Computed values

Mg2ZnV2O8 (I-4), temperature: 200 by HSE06 hybrid DFT => lattice thermal conductivity along the most conductive direction at 200 K from the Boltzmann transport equation with HSE06 1.59 W/(m·K), mean lattice contribution to the thermal conductivity at 200 K with all elements monoisotopic (Boltzmann equation, HSE06) 1.37 W/(m·K), four-phonon scattering rate normalized to the total rate for heat-carrying phonons at 200 K (BTE at the HSE06 level) 14.3 %, phonon mean-free-path at a normalised accumulated thermal conductivity of 0.5 at 200 K (Peierls–Boltzmann equation, HSE06) 5.8 nm, a-axis lattice thermal conductivity at 200 K (BTE, HSE06) 1.59 W/(m·K), b-axis lattice thermal conductivity at 200 K (HSE06, phonon BTE) 1.59 W/(m·K)